DFT results

## hexagonal La₂O₃ with a bare (0001) surface, surface O atom (bonded to La, and to Mo of the adsorbate; 1.8 Å above the adsorbate-free surface's top heavy atom) beside the adsorbed product of the step MoO2Cl2 → MoO2Cl* + Cl*, at a coverage of 0.83/nm²
HSE06 ΔSCF on r²SCAN+rVV10 geometries results
remark: its lab check passed, but had no case like this; the product may have lower forms; a little less sure, as it converged slowly
O 1s core-electron binding energy (CEBE) from the adsorbate-free substrate's vacuum level on a scale anchored to one measured line: 534.37 eV

## an extra Zn atom in amorphous SiO2, charge 0, mean over cells
r²SCAN results
remark: a learned potential made the glass
Bader charge of Zn at the highest-energy point of the migration path: 0.13 e
total spin magnetic moment at the top of the migration barrier: 0 Bohr magnetons
shortest interatomic distance to Zn at the migration transition state: 2.58 Å
saddle-point strain energy of the amorphous network during migration: 0.35 eV